DFT results

Formula & Space group & System & Method & Remark & Result & experiment \\
\hline
Ti-Ru-Al compound TiRuAl & Cmcm, orthorhombic & - & vdW-DF2 & - & N(E) within ~0.2 eV of E$_{F}$ 0.653 states/eV per atom & - \\
cobalt monoboride & Pnma, orthorhombic & +1.5% biaxial strain in the (010) plane & r2SCAN+rVV10 & - & N(E) within ~0.2 eV of E$_{F}$ 0.239 states/eV per atom; E$_{strained}$ − E$_{unstrained}$ 5.545 meV/atom; ⟨σ$_{∥}$⟩ (tension positive) 7.513 GPa & - \\
cesium rubidium tungsten fluoride (CsRbWF$_{6}$) & P3m1, trigonal & - & r2SCAN & - & crystal density 5.333 g/cm^3; average nearest-neighbor distance ⟨d$_{NN}$⟩ 2.197 angstrom; cell length a 6.313 angstrom; unit-cell edge length c 4.656 angstrom; mean distance d$_{avg}$ of the 6 nearest atoms from the W site 1.970 angstrom & - \\
beryllium cadmium zinc selenide (Be$_{2}$CdZnSe$_{4}$) & P3m1, trigonal & - & GAM & - & theoretical band-gap energy 1.25 eV & - \\
Mg$_{2}$SnGeAsP$_{3}$ & P1, triclinic & - & PBEsol & - & orientationally averaged effective hole mass (harmonic average) 0.255 m_e; modulus of rigidity (Hill average) 26.66 GPa; isotropic Young's modulus in the Voigt–Reuss–Hill (VRH) scheme 69.86 GPa; ω$_{max}$(Γ) of the simulation cell 369.1 1/cm; mixing enthalpy with respect to I-4 Mg$_{2}$SnGeP$_{4}$ and I-4 Mg$_{2}$SnGeAs$_{4}$ 1.729 meV/atom; Poisson's ratio (Voigt–Reuss–Hill average) 0.310 & - \\
Al$_{4}$Ga$_{2}$SbAs$_{5}$ & R3, rhombohedral & - & r2SCAN & - & cell volume per atom 23.9 Å3/atom & - \\
Pt-Ag compound Pt$_{4}$Ag & C2/m, monoclinic & - & EAM (force field) & - & cell volume per atom 15.2 Å3/atom & - \\
manganese cobalt silicide (Mn$_{2}$CoSi) & F-43m, cubic & on the lattice of Mn2RuSi & PET-OMat-S (machine-learned potential) & - & lowest optical-branch frequency at the BZ center (negative for an imaginary mode) 217.4 1/cm & - \\
NbMo5 & Cmmm & - & PBEsol & - & Debye temperature (elastic) 447.8 K & - \\
Pd-Au-Zn compound Pd$_{2}$AuZn$_{6}$ & P-62m, hexagonal & - & r2SCAN+SOC & - & N(E) within ~0.2 eV of E$_{F}$ 0.288 states/eV per atom & - \\
La2GaSi2 & Immm & - & PBEsol & - & formation energy from the elements -0.67 eV atom⁻¹ & - \\
RuGa2Al6 & P-62m & - & r2SCAN-L & - & N(E) within ~0.2 eV of E$_{F}$ 0.250 states/eV per atom & - \\
manganese aluminum hydride (MnAlH$_{6}$) & R-3, rhombohedral & - & LDA & - & total magnetic moment per atom 0.26 μB/atom & - \\
Fe-Ga-Al compound Fe$_{3}$GaAl$_{2}$ & P4/mmm, tetragonal & -3.6% biaxial strain in the (001) plane & PET-OMat-S (machine-learned potential) & - & E$_{strained}$ − E$_{unstrained}$ 16.32 meV/atom; ⟨σ$_{∥}$⟩ (tension positive) -5.518 GPa & - \\
Hf$_{2}$VS$_{2}$Se$_{3}$Te & Cm, monoclinic & - & HSE06+D3(BJ) & - & formation energy from the elements -1.15 eV atom⁻¹ & - \\
Na3LiH4Se4 & P1 & - & PET-MAD-S 1.6+D3(BJ) (machine-learned potential) & doubtful & modulus of rigidity (Hill average) 3.45 GPa; isotropic Young's modulus in the Voigt–Reuss–Hill (VRH) scheme 9.52 GPa; ω$_{max}$(Γ) of the simulation cell 2383 1/cm; Poisson's ratio (Voigt–Reuss–Hill average) 0.379; longitudinal sound velocity v$_{l}$ (polycrystalline) 2.664 km/s; speed of sound (shear waves, polycrystal) 1.176 km/s & - \\
Y-Zn-Al compound Y$_{2}$ZnAl & Fm-3m, cubic & - & vdW-DF3-opt1 & - & formation energy from the elements -0.44 eV atom⁻¹ & - \\
half-Heusler HfCoBi & - & - & r2SCAN & - & formation energy from the elements -0.33 eV atom⁻¹ & - \\
Li-Ag-Pt-Sn compound LiAgPtSn & F-43m, cubic & on the lattice of LiMgPtSn & PBEsol & - & average nearest-neighbor distance ⟨d$_{NN}$⟩ 2.778 angstrom; mean distance d$_{avg}$ of the 8 nearest atoms from the Ag site 2.778 angstrom & - \\
Sc2InYN4 & Cmmm & - & WC & doubtful: it includes the strain energy of another functional's geometry & formation energy from the elements -1.62 eV atom⁻¹ & - \\
Ta-Nb-Co-Al compound TaNbCo$_{4}$Al$_{6}$ & I4/mmm, tetragonal & - & MACE-MPA-0 (machine-learned potential) & - & bulk modulus K 188 GPa & - \\
SBr & Aea2, orthorhombic & at 4 GPa & r2SCAN+D3(BJ) & - & lowest optical-branch frequency at the BZ center (negative for an imaginary mode) 47.70 1/cm & - \\
hcp elemental iron & P6$_{3}$/mmc, hexagonal & -1.5% biaxial strain in the (11-20) plane & r2SCAN+rVV10 & - & theoretical band-gap energy 0.00 eV & unstrained Fe (Im-3m): band gap = 0 eV (a metal, no gap) \\
lead zinc iodide (Pb$_{2}$ZnI$_{6}$) & P-31m, trigonal & - & r2SCAN+D3(BJ) & - & lowest optical-branch frequency at the BZ center (negative for an imaginary mode) 10.22 1/cm & - \\